Calculated properties

CH3O* on Al/Sc-terminated Al3Sc(111), simulation cell of 1.16 nm² in the surface plane; RPBE//rev-vdW-DF2 (remark: not checked against measurements; the surface itself rearranges; at best metastable in rev-vdW-DF2); mean energy of formation per adspecies at a surface density of 11.2 nm⁻², relative to CH4(g), H2O(g) and H2(g) 0.97 eV
the reaction N2* → 2 N* on Al/Co-terminated CoAl(110); harmonic transition-state theory on rev-vdW-DF2 (remark: this method missed its lab check on barriers); log10 k_fwd (s⁻¹) at 200 °C -9.8; log10 k_fwd (s⁻¹) at 300 °C -6.0; log10 k_fwd (s⁻¹) at 400 °C -3.3; lg(k_rev/s⁻¹) at 300 °C, site-normalised, unit coverages -10.7; log10 of the reactive uptake coefficient per gas-surface collision at T = 300 °C -13.8
bare amorphous InGaZnO4, Cl atom (bonded to Si; Cl-Si 2.08 Å) of intact adsorbed SiCl4, coverage 0.86 per nm²; HSE06 ΔSCF on r²SCAN+rVV10 geometries (remark: not checked against measurements; one small patch, and a learned potential made the glass; at best metastable, as a reacted form is lower); chemical shift ΔE_b of the chlorine 2p3/2 binding energy relative to chlorine bonded to silicon in SiCl4 vapour -1.97 eV
Ru (ruthenium metal) in P63/mmc, #194, free-standing (10-10) slab, 0.7 nm thick,, ordered nitrogen adlayer of 8.7 atoms per nm² on top of a slab of 6 atomic layers, each face cut at a plane of ruthenium 0.78 Å above the next plane; DFT-r2SCAN (remark: not checked against measurements; magnetic here, unlike the bulk, perhaps spuriously); energy of adsorption per nitrogen atom from 1/2 N2, negative when bound, neglecting zero-point vibrations -0.42 eV